First-principles data

formula & space group & method & single-crystal elastic constant C15 [GPa] \\
\hline
La$_6$FeSn$_2$S$_{14}$ & P3 & r2SCAN & -0.5 \\